Calculations on the reaction NiCp(NO)* → Ni(cyclo[CCHCHCHCH])(NO)* + H* on Si-terminated NiSi2(111) precovered with 15.6 Ni per nm² (1.15 nm² cell) with harmonic transition-state theory on r2SCAN+rVV10//rev-vdW-DF2 (remark: the same calculation in rev-vdW-DF2 missed its lab check on clean surfaces' barriers; may be too fast, as any rise to the separated fragments isn't counted) yield a 200 °C forward rate constant, log10(k/s⁻¹) of 7.0, a 300 °C forward rate constant, log10(k/s⁻¹) of 8.1, a 400 °C forward rate constant, log10(k/s⁻¹) of 8.9 and a log10 γ at 300 °C, γ = reaction probability per gas-surface collision of 0.0.

With r2SCAN+rVV10, we obtain for the etch step (*O)SiF3 + FNO(g) → *ONO + SiF4(g) (FNO breaking the last Si-O back bond; once the site has reacted with 2 HF) on α-cristobalite SiO₂(101) surface with 4.9 single silanols/nm² (in-plane cell area of 1.63 nm²) (remark: the saddle may be that of another motion) a change in zero-point energy from the adsorbed reactant to the transition state of 0.00 eV and a vibrational zero-point correction to the saddle-point energy relative to the infinitely separated reactants of 0.04 eV.

Calculations on cleavage on the (100) plane of BeSe (beryllium selenide) [F4̄3m] (split across an interplanar gap of 1.29 Å, exposing selenium on one face and beryllium on the opposite face) with DFT-r2SCAN yield a tensile stress across the cleavage plane when rigidly opened by 0.15 Å of 10.9 GPa, a tensile stress across the cleavage plane when rigidly opened by 0.3 Å of 19.5 GPa, a tensile stress across the cleavage plane when rigidly opened by 0.45 Å of 25.7 GPa, a tensile stress across the cleavage plane when rigidly opened by 0.6 Å of 29.8 GPa, a tensile stress across the cleavage plane when rigidly opened by 0.8 Å of 32.7 GPa and a tensile stress across the cleavage plane when rigidly opened by 0.9 Å of 33.2 GPa.

Calculations on aqueous-phase [Ta(C₅H₈NO₄)(OH)₄(H₂O)] (octahedral, singlet, ligand bound by 1 carboxyl O, protonated at amine N; ligand, in any protonation state: L-glutamate) with ωB97M-V/SMD//B3LYP-D4 with 12 explicit outer waters yield a net intrinsic atomic orbital charge of the outer-sphere water molecules of 0.07 e.

Calculations on an unsupported w-AlN(0001) film (P6_3mc, 6 cation layers) (3 each of F⁻ and H⁺ adsorbed on the positive and negative surfaces, respectively, per 2×2 cell of 33 Å²) with LDA on r2SCAN+rVV10 geometries (remark: not checked against measurements; the bare film is only metastable) yield a HF adsorption energy per pair of charges placed on the faces, relative to the clean slab (negative if exothermic) of -5.265 eV.

With DFT-r2SCAN, we obtain for Au-for-Cu substitution in amorphous Cu₅₀Zr₅₀ (site average) (remark: this method missed its lab check; a learned potential made the glass; some hops end in hardly any well; sites were chosen for an easy hop of the host's atom) an Ea(vacancy hop) − Ea(Cu self-hop), from barrier difference minus vacancy binding of -0.21 eV.

Calculations on the etch step F2(g) → 2 F (together on a further Ge), with the surface's Ge-Ge parted (the first reaction of F2 near the Ge-Ge dimer bond of (*Ge)2(*GeH)GeF) on H-terminated Ge(100)-(2×1) (one H per dimer atom) (in-plane cell area of 1.28 nm²) with RPBE//r2SCAN+rVV10 (remark: not checked against measurements) yield a reaction energy from separated reactants to product of -3.59 eV.

Calculations on Ga-doped wurtzite CdS (P6₃mc) with Ga on 1.39% of the Cd sites (2.8×10²⁰ cm⁻³) (periodically arranged neutral impurities, cell dimensions from r2SCAN+rVV10 for the undoped crystal, no spin-orbit interaction) with TASK on r2SCAN geometries (remark: the same calculation in HSE06 missed its lab check) yield a Fermi level position above the VBM of 3.297 eV, a doping-induced increase in optical bandgap of 0.587 eV, an electron conductivity effective mass of 0.343 m0 and a bare free-carrier plasmon energy of 1.06 eV.

With DFT-HSE06, we obtain for a complex of a Ta atom occupying a Zr lattice site and a Ca atom occupying a Zr lattice site in monoclinic ZrO₂ [P2₁/c] (lowest-energy configuration for each charge state) (remark: the supercell may bias an open shell's anisotropy; not checked against measurements) a lowest principal value of the force dipole tensor at defect charge q = -2, Fermi level at the top of the valence band (positive when it dilates the crystal) of 0.4 eV, a P2 (principal elastic dipole components ordered P1 ≤ P2 ≤ P3, positive = expansive), q = -2, EF = E_VBM of 5.6 eV and a P_max(q = -2, EF = E_VBM), largest eigenvalue of the elastic dipole tensor (positive = expansion) of 12.7 eV.

With RPBE, we obtain for Ru segregated at the Σ5 (210)[001] symmetric tilt grain boundary in bcc W (0.90 nm² per solute atom) (remark: only its sign in r2SCAN was checked against measurements) a Δ(2γ_int) per solute atom in the Rice-Wang model, solute in the as-cleaved position (negative = embrittling) of -0.32 eV.

With rev-vdW-DF2, we obtain for the band of the Si-N stretch of NH2 bonded to Hf and Si (mixed with the motion of the slab's own bonds; symmetric Si-N stretch of N bonded to Hf and two Si; 5 modes per cell) at the reacting site after the step N-HfCl2(NH2)* + NH3 → N-HfCl(NH2)2* + HCl (earlier: HfCl4 binds at N-H and loses Cl as HCl, then NH3 replaces the grafted group's Cl with NH2, releasing HCl) on β-Si₃N₄(0001) covered with NH₂ (6.0 nm⁻²) and NH (6.0 nm⁻²) (simulation cell of 1.5 nm²) (remark: such values missed their lab check in r2SCAN+rVV10; the product may have lower forms; less sure, as it couples to atoms that were held) an intensity-weighted mean harmonic frequency of 797 cm-1.

With rev-vdW-DF2, we obtain for the reaction Ir(C2H4)2(Cp)* → Ir(cyclo[CCHCHCHCH])(C2H4)2* + H* on Ir(111) precovered with 5.6 CO per nm² (A = 1.61 nm²) a C-H bond length in the transition state (breaking bond) of 1.52 angstrom, a magnitude of the TS imaginary frequency with the slab atoms held fixed of 584 cm-1, a net QTAIM charge on the adsorbate in the transition state of 0.31 e and a change in forward activation energy on including zero-point energy of -0.17 eV.